Computed values

SCAN+rVV10 predicts that chalcopyrite MgSiAs2 (I-42d) (remark: doubtful: it includes the strain energy of another functional's geometry) has an E_form of -0.38 eV/atom. PBEsol gives Fe2CoGe (P4/mmm) a volume of 11.3 A^3/atom.